Simulation summary

Task: estimate the MACE-MPA-0 (machine-learned potential) result for ordered Mg0.5Cd0.5SnO3 in R3.
Answer: volume 13 Å³ per atom

Task: estimate the r2SCAN result for Li2MnSe4Si in I-42m ((001)-plane biaxial strain: +1.5%).
Answer: volume 23 Å³ per atom